Simulation summary

OH- and H-passivated Si(100)-2×1 (one of each per dimer, OH lining one side of the row and H the other), surface Si atom (bonded to 4 Si; 2.8 Å below the surface's top heavy atom; one of 8 alike) by HSE06 ΔSCF on r²SCAN+rVV10 geometries → core-level Si 2p3/2 binding energy (from the vacuum level, calibrated to one measured line) 103.60 eV, core-level Si 2p3/2 binding-energy shift (relative to the substrate's own line) -0.08 eV
dried amorphous SiO2, with strained, exposed Si and 1.4 free OH per nm², surface Si atom (bonded to H and 3 O; 1.4 Å below the adsorbate-free surface's top heavy atom) beside reacted SiH2I2 (split into HI2Si (on O) and H (on Si)), coverage 0.69 per nm² by PBEsol ΔSCF on r²SCAN+rVV10 geometries (remark: its lab check passed, but had no case like this; one small patch, and a learned potential made the glass; the surface is metastable, as it has a lower form; other products may be lower) → core-level Si 2p3/2 binding energy (from the vacuum level of the adsorbate-free surface, calibrated to one measured line) 108.27 eV, core-level Si 2p3/2 binding-energy shift (relative to the substrate's own line) -0.30 eV
clean (010) face of orthorhombic NiSi (Pnma, shortest axis b), surface Si atom (bonded to 4 Ni and Si, and to Mo of the adsorbate; level with the adsorbate-free surface's top heavy atom) beside intact adsorbed MoCl5, areal coverage of 0.89 per square nanometer by PBEsol ΔSCF on r²SCAN+rVV10 geometries (remark: its lab check passed, but had no case like this; the thin slab distorts; the surface is metastable, as it has a lower form; partly dissociated, with a bond stretched by over 18%; at best metastable, as a reacted form is lower) → core-level Si 2p3/2 binding energy (from the Fermi level, calibrated to one measured line) 99.25 eV, core-level Si 2p3/2 binding-energy shift (relative to the substrate's own line) -0.52 eV
β-Si3N4(0001) with 6.0 F and 6.0 NH per nm², surface Si atom (bonded to F and 2 N, and to F of the adsorbate; 0.4 Å below the adsorbate-free surface's top heavy atom) beside reacted F2 (split into F (on N) and F (on Si)), coverage 0.67 per nm² by HSE06 ΔSCF on r²SCAN+rVV10 geometries (remark: its lab check passed, but had no case like this; other products may be lower) → core-level Si 2p3/2 binding energy (from the vacuum level of the adsorbate-free surface, calibrated to one measured line) 108.10 eV, core-level Si 2p3/2 binding-energy shift (relative to the substrate's own line) 1.24 eV